We ran r²SCAN+rVV10 on Zr(NEtMe)4 adsorbed on Si0.5Ge0.5(100)-(2×1), with one H on each dimer atom (coverage 0.41 per nm², intact) (remark: one random arrangement of the alloy) and found that its d<sub>min</sub>(Zr_ads···H_surf), nonbonded is 3.40 Å.

When the TaN(10-11) surface reaction (CH3)2NNH2* → CH3N(CH3)NH* + H* (ε phase, N-terminated slab) is calculated with rev-vdW-DF2 (remark: not checked against measurements), the reaction energy for separately adsorbed reactants and products is -1.43 eV.